FeCu$_2$ (space group Fmmm), +0.75% biaxial strain in the (001) plane | GAM (remark: not the ground state) | density of states within about 0.4 eV of the Fermi level: 1.204 states/eV per atom | largest spin moment on one atom: 2.752 μB
MnAu9Pt2 (space group P4/mmm) | DFT-LDA | density of states within about 0.4 eV of the Fermi level: 0.447 states/eV per atom | spin polarisation near the Fermi level: -18.01 % | largest spin moment on one atom: 3.826 μB
CuGeF$_6$ (space group P$\bar{3}$) | GGA-PBEsol (remark: doubtful: the average over energy may be far from the value at the Fermi level itself, and can even change the other way) | density of states within about 0.4 eV of the Fermi level: 0.273 states/eV per atom
Nb4CoPt3Al4 (space group Pm), -1.6% uniaxial strain along [010] | r²SCAN | density of states within about 0.4 eV of the Fermi level: 0.547 states/eV per atom | energy relative to the unstrained cell: 1.067 meV/atom | uniaxial stress, positive in tension: -1.373 GPa
Ti$_2$FeIr$_2$CuGa$_2$ (space group I$\bar{4}$) | r²SCAN | density of states within about 0.4 eV of the Fermi level: 0.362 states/eV per atom
Co6Sn5Al (space group Cmmm), spins alternating (001) planes | r2SCAN+rVV10 | density of states within about 0.4 eV of the Fermi level: 0.386 states/eV per atom | largest spin moment on one atom: 1.050 μB
V2Pd (space group Cmcm) | r²SCAN | density of states within about 0.4 eV of the Fermi level: 1.002 states/eV per atom | energy relative to the Fmmm order: 33.01 meV/atom
CrPd3As2 (space group Ibam) | r²SCAN | density of states within about 0.4 eV of the Fermi level: 0.463 states/eV per atom | spin polarisation near the Fermi level: -27.78 % | largest spin moment on one atom: 2.565 μB
CuCr$_2$S$_4$ (space group I4$_1$/amd), +2% biaxial strain in the (001) plane | optB88-vdW | density of states within about 0.4 eV of the Fermi level: 0.423 states/eV per atom | spin polarisation near the Fermi level: 79.28 % | largest spin moment on one atom: 2.762 μB
hexagonal Mg2Ni (space group P6222), +0.75% shear strain between [11-20] and [1-100] | optB88-vdW | density of states within about 0.4 eV of the Fermi level: 0.491 states/eV per atom
WRu2Al8 (space group C2/m) | r²SCAN | density of states within about 0.4 eV of the Fermi level: 0.404 states/eV per atom
La$_4$IrO$_7$ (space group C2/m) | BEEF-vdW | density of states within about 0.4 eV of the Fermi level: 0.244 states/eV per atom
In$_2$Al$_4$N$_5$Sb (space group P3m1) | GGA-PBEsol | density of states within about 0.4 eV of the Fermi level: 0.119 states/eV per atom
C10H6Br2AgI4N2 (space group P-1), at 1 GPa | HSE06+D3(BJ) (remark: doubtful: the average over energy may be far from the value at the Fermi level itself, and can even change the other way) | density of states within about 0.4 eV of the Fermi level: 0.113 states/eV per atom
Co$_3$Ag$_6$Sn$_2$Bi (space group P3m1) | r²SCAN | density of states within about 0.4 eV of the Fermi level: 0.476 states/eV per atom | spin polarisation near the Fermi level: -30.57 % | largest spin moment on one atom: 1.799 μB
Zr$_3$Co$_3$Zn$_2$Hg (space group Amm2), -4.5% biaxial strain in the (001) plane | HSE | density of states within about 0.4 eV of the Fermi level: 0.371 states/eV per atom | spin polarisation near the Fermi level: 4.75 % | largest spin moment on one atom: 1.739 μB
ZrSn3S5Te3 (space group P3m1), at 0.5 GPa | rev-vdW-DF2 | density of states within about 0.4 eV of the Fermi level: 0.331 states/eV per atom
W$_4$NiGaS$_8$ (space group F$\bar{4}$3m) | r²SCAN | density of states within about 0.4 eV of the Fermi level: 0.425 states/eV per atom | shear modulus (Hill average): 44.06 GPa | Young's modulus (Hill average): 119.7 GPa | elastic constant C11: 187.6 GPa | elastic constant C12: 116.7 GPa | elastic constant C44: 50.97 GPa
FeCo$_2$Pt$_5$ (space group Cmmm) | GGA-PBEsol | density of states within about 0.4 eV of the Fermi level: 1.148 states/eV per atom | spin polarisation near the Fermi level: -39.86 % | largest spin moment on one atom: 3.003 μB
LiFe2B2 (space group I4/mmm) | r²SCAN | density of states within about 0.4 eV of the Fermi level: 0.396 states/eV per atom | shear modulus (Hill average): 55.03 GPa | Young's modulus (Hill average): 148.2 GPa | highest zone-centre vibration of the computed cell: 763.9 cm⁻¹ | largest spin moment on one atom: 2.068 μB | orbital moment of the most magnetic element: 0.041 μB
PuAl$_2$ (space group Cmmm) | r²SCAN | density of states within about 0.4 eV of the Fermi level: 0.951 states/eV per atom | largest spin moment on one atom: 5.152 μB
TiSe$_2$ (space group Pa$\bar{3}$) | LDA+SOC | density of states within about 0.4 eV of the Fermi level: 0.984 states/eV per atom
RhMnNi$_2$Se$_8$ (space group C2/m), at 4 GPa | rVV10 (remark: not the ground state) | density of states within about 0.4 eV of the Fermi level: 0.472 states/eV per atom | spin polarisation near the Fermi level: -10.70 % | largest spin moment on one atom: 2.720 μB
TiZrN$_2$ (space group C2/m) | DFT-LDA | density of states within about 0.4 eV of the Fermi level: 0.368 states/eV per atom